At the r2SCAN level, an O atom (bonded to 2 Ga and 1 Zn; 2.94 Å from the defect) at an O vacancy holding one H (charge +1; as H on metal; the missing O was bonded to 2 Ga and 2 Zn; nearest metals Ga at 1.8 Å, Ga at 1.9 Å, Zn at 2.6 Å, Zn at 3.3 Å and Zn at 3.6 Å) in InGaZnO4 in a low-density amorphous state at 5.24 g/cm³ (remark: such values missed their lab check; a learned potential made the glass) shows a quadrupole coupling C_Q of ¹⁷O of 5.13 MHz and a field-gradient asymmetry η of 0.70. According to HSE06 (partly with r²SCAN force constants) + T-matrix and Boltzmann transport, a C_Zn center in ZnO (BTE-RTA, T = 300 K, off-centre C with q = +2, n_def = 1 × 10^20 cm^-3, phonon–electron scattering omitted) (remark: the same calculation in r2SCAN missed its lab check on dopants that give free carriers; the defect's scattering is probably a little low; rough, as an atom is too loosely held to be harmonic) has a phonon frequency (below which 50% of the heat is carried) of 2.6 THz and a phonon mean free path (below which 50% of the heat is carried) of 16 nm. According to PBE0-D3(BJ)//ωB97X-D3(BJ), the gas-phase dissociative electron attachment e⁻ + Ti(NMe2)(OH)2 → Ti(NMe2)(OH)⁻ + OH (remark: not checked against measurements) has a thermochemical threshold energy at 0 K of 4.86 eV. According to optB88-vdW//rev-vdW-DF2, the H-transfer step from adsorbed CH3CH(CH3)OH to the Ir(111) surface, CH3CH(CH3)OH* → CH3CH(CH3)O* + H* (remark: the same calculation in rev-vdW-DF2 missed its lab check) has an activation barrier from the adsorbed reactant of 0.75 eV and an energy of the transition state relative to the gas-phase reactant of -0.16 eV. According to HSE06 (relaxed in HSE06), vacant O site in amorphous In–Ga oxide (In:Ga = 1:5) (N = 180 atoms, sample 1) (remark: a learned potential made the glass; not checked against measurements) has a long-range migration barrier from the deepest site (charge +2) of 1.66 eV. At the r2SCAN level, O diffusion along the coincidence interface of Mo(110) with Ti-terminated TiN(111) (14:13 coincidence cell, rotation angle 0.8°, TiN strained by 0.2% and -2.7%) (remark: this method missed its lab check; an idealized interface) shows an energy of the substitutional O above the most stable state of O there of 2.29 eV and an energy of the interstitial O above the most stable state of O there of 0.00 eV. At the rev-vdW-DF2 level, the band of the antisymmetric deformation of CH3 bonded to Si (6 modes per cell) at the reacting site after the step O-H* + SiMe3(NMe2) → O-SiMe3* + HNMe2 on Si(100)-(2×1), with one OH and one H on each dimer, and every OH on the same side of the row (1.2 nm² cell) (remark: not checked against measurements; the product may have lower forms) shows an infrared intensity (per cell, field normal to the surface) of 7.3 km/mol. According to harmonic transition-state theory on r²SCAN+rVV10//rev-vdW-DF2, the F-transfer step from adsorbed CF4 to the Rh(211) surface, CF4* → CF3* + F* (remark: the same calculation in rev-vdW-DF2 missed its lab check on barriers; the energy of spin polarization is rev-vdW-DF2's; may be too high, as its change with spin is borrowed; the slab's lower magnetic state isn't used) has a log10 of the forward rate constant in s⁻¹ (200 °C) of -5.6, a log10 of the forward rate constant in s⁻¹ (300 °C) of -2.3, a log10 of the forward rate constant in s⁻¹ (400 °C) of 0.1, a log10 of the backward rate constant in s⁻¹ (300 °C, per site at unit coverages) of -10.7 and a log10 of the reaction probability per collision from the gas (300 °C) of -14.7. At the scalar-relativistic CCSD(T) level, the In–Cs pair (neutral atoms, isolated) (lowest-energy state found, separate α and β spatial orbitals) (remark: unlike r2SCAN's) shows a net number of unpaired spins (0.6 Å apart) of 2 and a net number of unpaired spins (0.7 Å apart) of 4. According to rev-vdW-DF2 on r²SCAN+rVV10 geometries, the reaction Al-O + HBr → Al-Br + H-O of one molecule with one Al-O bond in vitreous Al2O3 (one bond selected for low product energy, r = 1.72 Å, CN(attacked Al) = 4 O, CN(leaving O) = 3 Al, angles to the bond at the leaving atom 127° and 148°) (remark: the same calculation in r2SCAN+rVV10 missed its lab check on reaction energies; a learned potential made the glass; other bonds change too; the search is unsure in glasses with a metal; the molecule falls apart with no barrier; the attacked bond doesn't fully break) has a reaction energy (from the free gas and the empty glass, negative if favourable) of 0.08 eV. At the ωB97M-V//ωB97X-D3(BJ) level, gaseous InCl2(NC4H8) (name: dichloro(pyrrolidino)indium) shows a N 2p share of the orbital emptied by vertical ionization of 70 %, a H 1s share of the orbital emptied by vertical ionization of 11 %, a C 2p share of the orbital emptied by vertical ionization of 7 %, a In 5p share of the orbital emptied by vertical ionization of 4 % and a root-mean-square radius of the orbital emptied by vertical ionization of 1.6 Å. According to ωB97M-V with measured sublimation enthalpies, the reaction Mo(C6H6)2(g) + 3 NH3(g) → Mo(s) + 9/2 C2H4(g) + 3 HCN(g) (remark: this method missed its lab check) has a reaction enthalpy at 298 K of 4.43 eV. According to ωB97X-D3(BJ), gaseous AlH2(iPr)⁻ (doublet, anion of: dihydrido(isopropyl)aluminium) has a zero-point energy of 2.834 eV. At the transition-state theory on r²SCAN+rVV10 (no better than guessing on published processes) level, the initial uptake of pentakis(dimethylamido)tantalum after the inhibitor aniline (100 Pa; a full layer wherever it stays) on pair of bare Ru(0001) and, as its reference, amorphous SiO2 with 4.1 OH/nm² (p_precursor = 10 Pa) (remark: this method missed its lab check on sticking probabilities; first steps on ideal surfaces, not a film's selectivity; one patch of a glass that a learned potential made; the slab has a lower form; this approach missed its lab check on selectivity; uptake on Ru(0001) may be too high) shows a log10 of the uptake rate on Ru(0001) over that on SiO2 (150 °C) of -3.9, a log10 of the uptake rate on Ru(0001) over that on SiO2 (250 °C) of -5.1 and a log10 of the uptake rate on Ru(0001) over that on SiO2 (350 °C) of -5.9. At the r2SCAN level, N bound to the Ru vacancy in RuAl (space group Pm-3m, no. 221) (N with 2 Al and 3 Ru neighbors) shows a Bader charge of N of -1.67 e and a Bader volume of N of 11.2 Å³. At the PBEsol ΔSCF on r²SCAN+rVV10 geometries level, a C atom (in C2H6AlO; bonded to 3 H and C) of the adsorbed product of the step O-AlEt2* + H2O → O-AlEt(OH)* + C2H6 (earlier: AlEt3 monomer binds at O-H and loses Et as C2H6) on (101) face of alpha-cristobalite SiO2 carrying 4.9 hydroxyls per square nanometre as single silanols (0.61 nm⁻² coverage) (remark: not checked against measurements; the product may have lower forms) shows a core-level C 1s binding-energy shift (relative to C bonded to 3 H and C in gaseous AlEt3) of -0.56 eV.